{"formula": "ordered Hf0.5Zr0.5O2", "sg": "Pc", "xc": "GGA-PBEsol", "mean distance from Hf to its 7 nearest neighbours [Å]": 2.134, "mean distance from Zr to its 7 nearest neighbours [Å]": 2.155}